First-principles data

* 3C-SiC (space group F-43m), S on C's site, charge +2: DFT-r2SCAN S displacement from the ideal lattice site 0.00 Å